When NaScS2 in P63/mmc (temperature: 300, bands: hse06, carriers: holes, doping: 19) is calculated with perturbation theory (r²SCAN), the high-frequency dielectric constant used as input to AMSET is 5.5. When Ac2CoRhO6 in R-3 is calculated with r²SCAN+U, the ρ is 9.20 g/cc, the formation energy with respect to competing phases is -18 meV/atom and the DOS at the Fermi level is 0.61 per eV per atom.